When Zr₂Sc (Cmcm) is calculated with r2SCAN, the average volume of scandium atoms by Bader partitioning is 14.3 Å^3 and the average volume of zirconium atoms by Bader partitioning is 28.4 Å^3.
We ran r2SCAN on In₅NiLa₃ (P6̄2m) and found that its average interband dielectric loss factor ε″ over the 800–2500 nm band is 33.
We ran r2SCAN on MgDy₂Ge₂ (P4/mbm) (remark: metallic, and in good metals electrons carry most of the heat) and found that its κel at 300 K from the Wiedemann–Franz relation is 20 W/mK, its bulk/shear modulus ratio is 1.28, its longitudinal wave speed cL is 4.69 km/s, its transverse sound velocity is 2.91 km/s, its mean acoustic wave velocity is 3.20 km/s, its TD is 340 K and its minimum lattice thermal conductivity is 0.74 W/mK.
We ran r²SCAN+rVV10 on InAuTe₂ (P3m1) and found that its dNN(Au–Te) is 2.63 Å and its dNN(In–Te) is 2.78 Å.
When Na4NiI6F (Cm) is calculated with r²SCAN+U+rVV10, the E_above_hull is 150 meV atom⁻¹, the ρ_calc is 4.07 g/cm^3 and the SOC-corrected formation energy is -1.151 eV atom⁻¹.
We ran r2SCAN on MnAu2Zn3 (Cmmm) and found that its average volume of manganese atoms by Bader partitioning is 11.9 Å^3, its average volume of gold atoms by Bader partitioning is 20.5 Å^3 and its average volume of zinc atoms by Bader partitioning is 12.7 Å^3.
When VKFr₂F₆ (R3̄m) is calculated with r²SCAN+U, the average Bader charge of Fr is 0.94 e, the average Bader charge of K is 0.89 e, the average Bader charge of V is 2.11 e and the average Bader charge of F is -0.81 e.
We ran r2SCAN on Al₄Au₈Sr (I4/mmm) and found that its small-sphere absorption in water over the 400–700 nm range is 20 μm²/μm³ and its small-sphere absorption in water over the 700–1350 nm range is 3.0 μm²/μm³.
When Ga₁₆Ni₃Sc₄ (P4/mmm) is calculated with r2SCAN, the intensity reflection coefficient at 450 nm is 62 %, the intensity reflection coefficient at 550 nm is 59 %, the intensity reflection coefficient at 633 nm is 60 % and the intensity reflection coefficient at 650 nm is 60 %.
When TiCa₂O₄ (Fddd) is calculated with r2SCAN, the Ti 3d PDOS per atom integrated over occupied states is 2.1, the centre of gravity of the occupied Ti 3d states with respect to the top of the valence band is -2.05 eV, the O 2p PDOS per atom integrated over occupied states is 5.1 and the centre of gravity of the occupied O 2p states with respect to the top of the valence band is -1.38 eV.
When Y₃As₂P (P3̄m1) is calculated with r2SCAN, the bulk modulus B0 is 84 GPa.
When the 119Sn Mössbauer spectrum of Ba2Mg2SnSi (P4mm) is calculated with r2SCAN, the tin isomer shift referenced to SnO₂ or CaSnO₃ is 1.85 mm/s, the Sn Mössbauer ΔEQ is -0.39 mm/s, the EFG tensor eigenvalue Vzz for Sn is 4.76 ×10²¹ V/m² and the (Vxx − Vyy)/Vzz at the Sn site is 0.00.
When Bi₃GaBa (Pmn2₁) is calculated with r²SCAN+rVV10, the imaginary part of the interband dielectric function at 0.5 eV is 62, the imaginary part of the interband dielectric function at 0.75 eV is 59, the imaginary part of the interband dielectric function at 1 eV is 37, the imaginary part of the interband dielectric function at 1.25 eV is 30, the imaginary part of the interband dielectric function at 1.5 eV is 26 and the imaginary part of the interband dielectric function at 2 eV is 15.
When Ca₂Al(OH)₆I·2H₂O (P1) is calculated with r²SCAN+rVV10, the dNN(O–H) is 0.96 Å, the dNN(Al–O) is 1.90 Å, the dNN(Ca–O) is 2.35 Å and the dNN(H–I) is 2.53 Å.
We ran r2SCAN on Ni2Pt3 (P-1) and found that its elastic stiffness constant C44 is 88.6 GPa, its elastic stiffness constant C55 is 71.7 GPa, its elastic stiffness constant C66 is 85.9 GPa, its elastic stiffness constant C14 is -3.4 GPa, its elastic stiffness constant C15 is -31.4 GPa and its elastic stiffness constant C16 is 4.6 GPa.
When TlCd₂Ca₃ (Cmmm) is calculated with r2SCAN, the Ca-3d N(EF) per eV per Ca atom is 0.51, the Cd-4d N(EF) per eV per Cd atom is 0.006, the Tl-6s N(EF) per eV per Tl atom is 0.033 and the Tl-6p N(EF) per eV per Tl atom is 0.48.